Crystal & Symmetry & System & Theory & Net moment [μB per atom] \\
\hline
CoFeNi2 & P4mm & under uniaxial strain of -1% in the [001] direction & DFT-PBE & 1.37 \\